First-principles data

Calculations on aqueous-phase rupture of the Si–N linkage in Si(CH3)(OH)2-NHSiH3, a cluster mimicking SiCN, by a pair of HF molecules (3 further explicit waters, etchant at 1 mol/L, its parts already together, associative path) with LC-ωPBE-D3(BJ)/SMD//B3LYP-D4 (remark: this method missed its lab check; ωB97M-V's Si-N barriers are far below those from measured etch rates) yield a Gibbs free energy barrier at 25 °C (largest rise from the reactants or any preceding minimum) of 40.8 kJ/mol and a log10(k_Eyring/s⁻¹) per bond at 25 °C with 1 mol/L pre-associated etchant of 5.6.

With r2SCAN, we obtain for the Zr(Al)–Be(Al) center in w-AlN (charge +1, C1 symmetry, atom: the defect's Be, with 3 N as neighbours) a largest principal self-force constant with all other atoms frozen of 15.6 eV/Å², an on-site force constant along the intermediate principal axis (all other atoms fixed) of 13.2 eV/Å² and an on-site force constant along the softest direction (all other atoms fixed) of 6.68 eV/Å².